Simulation summary

| Crystal | Space group | System | Method | Result |
|---|---|---|---|---|
| β-Si3N4 | P6_3/m | defect pair of H in an interstitial position and C on the Si site, net charge +1 e | DFT-r2SCAN | net atomic charge from Bader analysis for one N atom 1.5 Å from the center of the defect -1.81 e; net atomic charge from Bader analysis for one N atom 1.7 Å from the center of the defect -1.99 e; net atomic charge from Bader analysis for one N atom 1.8 Å from the center of the defect -1.85 e; net atomic charge from Bader analysis for one N atom 2.0 Å from the center of the defect -1.81 e; net atomic charge from Bader analysis for one Si atom 2.5 Å from the center of the defect 3.06 e; net atomic charge from Bader analysis for one N atom 2.8 Å from the center of the defect -2.30 e |
| monoclinic HfO2 | - | defect pair of H in an interstitial position and N on the O site, charge +2, on the O site with 3 Hf at 2.04 to 2.14 Å, atom: N with 1 H at 1.02 Å, 1 O at 1.49 Å and 2 Hf at 2.17 to 2.27 Å, part of the defect | DFT-r2SCAN | ground-state Bader charge of N -0.85 e |